Pb₃Br₂F₄ in I4/mmm | DFT (r2SCAN) | V/N: 21 A^3/atom
LuNi in P6₃/mmc | DFT (PBE) | V/N: 20 A^3/atom